First-principles data

sodium nickel oxide (space group Pmmn), (100) surface plane, film thickness 8.4 Å | DFT (PBEsol) (remark: doubtful) | surface energy: 2.09 J/m²
intermetallic ZrAg2In (space group Fm-3m), (110) surface plane, film thickness 4.7 Å | BEEF-vdW (remark: doubtful: it includes the strain energy of another functional's geometry) | surface energy: 0.92 J/m²